At the transition-state theory on r²SCAN on r²SCAN+rVV10 geometries level, one Xe atom in amorphous Si42C10O64 cell representing H-free SiOC with 9 at.% C (remark: not checked against measurements; the glass is a bond-switching model; may hold only below about 10^3 Pa; uncertain by an order of magnitude or more; a real film may be far more permeable; in some cells the top is approximate, as no saddle converged) shows a log10 of the permeability in mol/(m s Pa) (dilute gas, 25 °C, median over 5 cells) of -55.6.

According to r²SCAN+rVV10//rev-vdW-DF2, an atomic Mo adlayer on Si-terminated hexagonal MoSi2(10-11) (1.07 nm² cell) (remark: not checked against measurements; the surface itself rearranges; lies above a mixture of thinner and denser layers in rev-vdW-DF2) has a mean formation energy per adsorbate (3.7 per nm², against Mo(s)) of 0.80 eV and a mean formation energy per adsorbate (5.6 per nm², against Mo(s)) of 0.77 eV.

At the r²SCAN+rVV10//rev-vdW-DF2 level, the reaction Ti(CH3CH(CH3)O)4* → Ti(CH3CH(CH3)O)3* + CH3CH(CH3)O* on Al-terminated γ-TiAl(110) (remark: the same calculation in rev-vdW-DF2 missed its lab check; the slab's lower magnetic state isn't used) shows an activation barrier from the adsorbed reactant of 0.96 eV and an energy of the transition state relative to the gas-phase reactant of -2.64 eV.

According to B2GP-PLYP-D3(BJ)//ωB97X-D3(BJ), gaseous MgF (name: magnesium monofluoride) (remark: not checked against measurements) has a vertical ionization energy of 7.95 eV, an adiabatic ionization energy of 7.90 eV, a vertical electron affinity of 1.23 eV, an adiabatic electron affinity of 1.27 eV and an anion vertical detachment energy of 1.32 eV.

According to HSE06, Ta on Mg's site in rutile MgF2 (P42/mnm) (remark: spin-orbit coupling matters here, and is left out; less sure for a partly filled d or f shell; the host's gap may be too narrow) has a transition level above valence band (+3/+2) of 3.08 eV, a transition level below conduction band (+3/+2) of 6.39 eV, a transition level above valence band (+2/+1) of 5.12 eV, a transition level below conduction band (+2/+1) of 4.34 eV, a transition level above valence band (+1/0) of 7.34 eV and a transition level below conduction band (+1/0) of 2.12 eV.

At the RPBE//rev-vdW-DF2 level, the surface reaction AlI_ad → Al_ad + I_ad on the Al termination of Al3Ta(110) (remark: this method puts whole depositions too far uphill; the surface itself rearranges) shows a reaction energy (each species adsorbed separately) of -0.38 eV.

Experimentally, ZrC (Fm-3m) has a formation enthalpy of -48.5 kcal/mol (298 K). According to RPBE on rescaled r²SCAN geometries, zirconium monocarbide (Fm-3m, No. 225) has a formation energy of -0.92 eV per atom.

According to r2SCAN, substitutional carbon on the oxygen site (CO) in α-quartz silicon dioxide (P3221, No. 154) (charge 0, C1 symmetry, atom: the defect's C, with 2 Si as neighbours) has a bond angle Si-C-Si of 143 degrees.

At the r2SCAN level, tetragonal (P42/nmc) ZrO2:Mn with Mn at a cation-site fraction of 3.12% and compensating V_O at an O-site fraction of 1.56% (stress-free, one quasi-random Zr31MnO63 cell) (remark: not checked against measurements) shows a shortest edge of the pseudocubic cell of 5.095 Å, a middle edge of the pseudocubic cell of 5.095 Å and a longest edge of the pseudocubic cell of 5.213 Å.

At the rev-vdW-DF2 level, the band of the rock of GeH3 bonded to Ge (4 modes per cell) at the reacting site after the step Ge2H6(g) → GeH3* + GeH3* (at neighbouring atoms of two dimers in one row (bare Ge and bare Ge)) on otherwise H-covered Si(001)-2×1 (2.4 nm² cell) (remark: not checked against measurements; the product may have lower forms) shows an infrared intensity (per cell, field normal to the surface) of 1.8 km/mol.

According to transition-state theory on optB88-vdW//r²SCAN+rVV10, the reaction C6H15OSi* + H* → C6H16OSi at a full inhibitor layer of butyl(dimethylamino)dimethylsilane (bound by SiMe2(nBu)(NMe2) + H* → SiC6H15* + C2H7N; 2.5 per nm²) on amorphous HfO2 with 6.7 OH per nm² (1.19 nm² cell) (remark: r2SCAN+rVV10 missed its lab check on layers' densities and losses; one patch of a glass that a learned potential made; other bonds change too) has a Arrhenius activation energy of desorption of the gaseous product (250 °C) of 1.48 eV and a log10 of the rate constant of desorption of the gaseous product in s⁻¹ (250 °C) of 6.0.

At the r2SCAN level, shear displacement of 1/3[2-1-10] across the (0001) slip plane in gallium(III) phosphide (P63mc, No. 186) (in the shuffle set) (remark: not checked against measurements) shows a unstable stacking fault energy (also relaxed sideways) of 1496 mJ/m² and a fraction of the slip at the energy's maximum (also relaxed sideways) of 0.5.

At the rev-vdW-DF2 level, the elementary step NH2* → NH* + H* at the Al/Sc-terminated (111) surface of Al3Sc (remark: not checked against measurements) shows a reaction energy (each species adsorbed separately) of -0.59 eV.

At the ωB97X-D3(BJ) level, gaseous AlF3(OMe2)⁻ (doublet, in loosely held pieces, anion of: (dimethyl ether)trifluoroaluminium) (remark: the ion is at best metastable) shows a shortest Al-F distance of 1.710 Å and a Al-O distance of 4.518 Å.

At the LDA level, HfO2 (Pca2₁) doped with Ce at 6.25% of the cation sublattice ((111) film at -2% biaxial strain, one quasi-random Hf30Ce2O64 cell, uniform polarization reversal with the polar and spacer layers swapping roles) (remark: not checked against measurements) shows a switching barrier of 48.7 meV per formula unit, an energy of the reversed state relative to the start, with the dopants left in place of 0.0 meV per formula unit and a spontaneous polarization (half the charge switched along c) of 56.7 μC/cm².

At the RPBE + defect scattering theory level, Cl substituting for Al in Al₃Y (P6₃/mmc, hexagonal) (remark: not checked against measurements) shows a residual resistivity in the dilute limit (averaged over directions) of 54.8 μΩ cm per at.%.